{"compound": "CHf2InTi", "space_group": "P4/mmm", "method": "DFT-r2SCAN", "small-sphere absorption in water over the 400–700 nm range [μm²/μm³]": 8.1, "small-sphere absorption in water over the 700–1350 nm range [μm²/μm³]": 5.6}
{"compound": "potassium diselenide (K2Se2)", "space_group": "P-62m", "method": "r2SCAN+rVV10 shifted to the HSE06 gap", "RI (long-wavelength limit)": 1.91, "optical permittivity ε_opt": 3.65, "refractive index n (λ = 589 nm)": 2.00, "Δn (long-wavelength limit)": 0.408, "double refraction for 589 nm light": 0.482, "photon energy at which the direct absorption coefficient reaches 1 μm⁻¹ [eV]": 4.04}
{"compound": "B3H4Na3O8", "space_group": "Cc", "method": "r2SCAN shifted to the HSE06 gap", "photon energy at which the direct absorption coefficient reaches 1 μm⁻¹ [eV]": 7.02, "computed absorption onset relative to the band gap [eV]": 0.35, "photon energy at which the direct absorption coefficient reaches 10 μm⁻¹ [eV]": 8.27, "direct absorption coefficient at 589 nm [per μm]": 0.00, "ideal PCE at 0.5 μm absorber thickness (direct transitions only) [%]": 0.0}
{"compound": "Sc5Au4Sn", "space_group": "P4/mmm", "method": "DFT-r2SCAN", "⟨V_Bader⟩(Sc) [Å³]": 11.5, "⟨V_Bader⟩(Au) [Å³]": 27.9, "⟨V_Bader⟩(Sn) [Å³]": 32.0}
{"compound": "Ca3Pd2Sb2", "space_group": "Pbcm", "method": "DFT-r2SCAN", "n(Pd 4d) per atom summed over filled states": 9.6, "band center ε_4d − E_F of occupied Pd states [eV]": -3.33, "n(Sb 5s) per atom summed over filled states": 1.7, "band center ε_5s − E_F of occupied Sb states [eV]": -10.01, "n(Sb 5p) per atom summed over filled states": 4.5, "band center ε_5p − E_F of occupied Sb states [eV]": -3.06}
{"compound": "Co2NiGa2", "space_group": "Cmcm", "method": "DFT-r2SCAN", "shortest Co–Ga bond length [Å]": 2.46, "shortest Ni–Ga bond length [Å]": 2.46}
{"compound": "Pt2Ta3V3", "space_group": "R32", "method": "DFT-r2SCAN", "shortest Ta–V bond length [Å]": 2.50, "shortest Ta–Pt bond length [Å]": 2.76}
{"compound": "AuF6Ge", "space_group": "P-1", "method": "r2SCAN+rVV10", "magnetization M [μB per atom]": 0.00}